First-principles data

At the HSE06 hybrid DFT level, Os on Al's site in alpha-Al2O3 (R-3c) (charge +3, spin 1, about C1 symmetry, nucleus: O with 1 Os at 1.90 Å and 3 Al at 1.91 to 2.10 Å, 1.9 Å from the atom with the most spin) shows a ¹⁷O hyperfine coupling (A_xx + A_yy + A_zz)/3 of -7.19 MHz, an axial component of the ¹⁷O hyperfine tensor, (A∥ − A_iso)/2 of 8.30 MHz, a nuclear quadrupole coupling constant of ¹⁷O of -3.80 MHz, a η of 0.43, a local spin population from Voronoi analysis of 0.189 electrons and a site-projected net spin of s character (PAW sphere) of 0.003 electrons. At the r2SCAN meta-GGA level, Zr at the Σ5 (001) twist grain boundary in bcc Mo (one solute atom per 0.99 nm²) (remark: only its sign was checked against measurements) shows a free-surface minus interface segregation energy per solute atom (Rice-Wang, negative = embrittling), with the solute at its as-cleaved surface site of -0.53 eV and an areal change in separation energy caused by the solute, with no solute rearrangement to other sites on the fracture surface of -0.09 J/m². At the LAK on r2SCAN geometries level, an O atom (bonded to 3 In and 1 Zn; to 4 In without the defect; 3.05 Å from the defect) at an O vacancy holding one H (charge -1; as H on metal; the missing O was bonded to 4 In; nearest metals In at 2.0 Å, In at 2.4 Å, Zn at 2.6 Å, In at 2.8 Å and In at 2.8 Å) in a-InGaZnO (In:Ga:Zn = 10:1:1) (remark: such values missed their lab check; a learned potential made the glass; it may ionize in a larger cell; metals trap two of the electrons, and in HSE06 such forms are almost never as stable as charge +1; includes a lasting rearrangement of the glass) shows a nuclear quadrupole coupling constant C_Q of ¹⁷O of 3.50 MHz. According to r2SCAN meta-GGA, an O atom (bonded to 1 In, 1 Ga and 2 Zn; 3.82 Å from the defect) at interstitial H (charge +1; as a hydroxyl; nearest metals Ga at 2.4 Å, Zn at 2.5 Å, Ga at 3.2 Å, Ga at 3.3 Å and In at 3.4 Å) in amorphous phase of InGaZnO4 (270 K/ps quench) (remark: not checked against measurements; a learned potential made the glass; without the cell's charged background, about 0.2 eV higher per unit of positive charge; with the core hole its sign may differ) has an initial-state O 1s core-level shift (CLS) from the mean O binding energy in the defect-free film of 0.20 eV and an O 1s binding energy shift in the initial-state approximation, relative to the same atom without the defect of -0.01 eV. According to HSE06 (partly with r2SCAN force constants) + T-matrix and Boltzmann transport, Ti on C's site in 4H-SiC (P63mc) (4H polytype, hexagonal (h) C site, charge +1, 1 unpaired electron, Ti relaxed off the site, like an interstitial beside a vacancy, no free-carrier scattering, 1e20 defects/cm³, averaged over directions) (remark: the same calculation in r2SCAN missed its lab check on dopants that give free carriers; leaves out scattering by the defect's spin or reorientation; from a small supercell, whose images affect the defect strongly) has a κ_L (300 K, defect mass perturbation only) of 284 W/mK. At the collision-limit rate theory on PBE0-D3(BJ)//ωB97X-D3(BJ) level, the gas-phase protolysis Sc(CH3O)Cl2 + CH3OH → Sc(CH3O)2Cl + HCl (remark: the same calculation in ωB97M-V missed its lab check on rates; no saddle was found, and the real rate may be far lower; the pair may be trapped as a complex) shows a log10 of the upper-bound bimolecular rate constant in cm³/(molecule·s) at 100 °C (high-pressure limit) of -14.4, a log10 of the upper-bound bimolecular rate constant in cm³/(molecule·s) at 200 °C (high-pressure limit) of -13.5, a log10 of the upper-bound bimolecular rate constant in cm³/(molecule·s) at 300 °C (high-pressure limit) of -12.9 and a log10 of the upper-bound bimolecular rate constant in cm³/(molecule·s) at 400 °C (high-pressure limit) of -12.4. According to r2SCAN ΔSCF on r2SCAN+rVV10 geometries, a C atom (bonded to H, 2 C and Zr; one of 5 alike) of intact adsorbed ZrCp(NMe2)3 on bare (111)-oriented rhodium surface (coverage 1.01 × 10¹⁴ cm⁻²) (remark: not checked against measurements; the hole is probably overscreened in this small cell; a charge-transfer final state, so the main line may lie higher) has a core-level C 1s binding-energy shift (relative to C bonded to H, 2 C and Zr in gaseous ZrCp(NMe2)3, after adding the adsorbate-free surface's work function) of 0.37 eV. According to r2SCAN+rVV10, the reaction Si3H8(g) → Si2H5* + SiH3* (dissociative adsorption; Si2H5 goes to the Si adatom and SiH3 to the Si rest atom) at an adatom and the nearest rest atom (bare Si and bare Si) on clean Si(111) 2×2 adatom structure (in-plane supercell area of 1.54 nm²) (remark: this method missed its lab check on barriers) has an activation energy from the adsorbed state of 0.43 eV, a transition state energy E_TS referenced to the non-interacting reactants of -0.07 eV, a reverse barrier of 2.14 eV and an overall energy barrier (largest rise from any state to a subsequent one) of 0.43 eV. At the HSE06 hybrid DFT level, hafnium-site lutetium paired with hafnium-site tin (LuHf–SnHf) in monoclinic HfO2 (P21/c) (charge 0, spin 1/2, about C1 symmetry, nucleus: Lu with 7 O at 2.13 to 2.39 Å, part of the defect, 4.5 Å from the atom with the most spin) shows a local spin population from Voronoi analysis of 0.010 electrons, a site-projected net spin of s character (PAW sphere) of 0.001 electrons, a spin-up minus spin-down p occupation in the atom's PAW sphere of 0.004 electrons, a d-orbital spin population in the atom's PAW sphere of 0.004 electrons and a f component of the site's PAW-sphere spin magnetisation of 0.003 electrons. At the HISS level, oxygen-site sulfur paired with silicon-site tin (SO–SnSi) in alpha-quartz O2Si (M_tot = 0 μ_B at q = 0, M_tot = 1 μ_B at q = -1) (remark: such values missed their lab check) shows a Franck–Condon shift d_FC in charge state 0, from the geometry of charge state -1 of 1.97 eV and a Franck–Condon shift d_FC in charge state -1, from the geometry of charge state 0 of 1.93 eV. At the HSE06 on r2SCAN geometries level, an O atom (bonded to 1 In and 2 Ga at 1.84 to 2.15 Å) in amorphous In-Ga-O with In:Ga = 1:1 (sample 7, generated by quenching, no defect introduced) (remark: such values missed their lab check; a learned potential made the glass) shows a nuclear quadrupole coupling constant C_Q of ¹⁷O of 5.46 MHz. According to r2SCAN+rVV10, the removal of one surface atom as GaO(g) on O/GaAs(110) with 4.4 O atoms nm⁻² adsorbed on the originally clean surface (surface area of 1.35 nm² per cell) (remark: not checked against measurements; a rebuilt layer, which a real surface needn't reach; an upper bound) has an E_removal (easiest site found, any ligands from the surface) of 6.54 eV.